Computed values

With r²SCAN on HSE06 geometries, we obtain for a cadmium–arsenic defect pair (Cd_Ga–As_N) in gallium nitride (charge 0, spin 1/2, about Cs symmetry, nucleus: Ga with 3 N at 1.92 to 1.94 Å and 1 As at 2.28 Å, 2.28 Å from the atom with the most spin) (remark: the isotropic part lacks core polarization; in a test radical the isotropic part was over 25% off the all-electron value) a Fermi contact term for ⁶⁹Ga of -43.7 MHz and a ⁶⁹Ga anisotropic hyperfine parameter b (A∥ = a + 2b) of 2.01 MHz.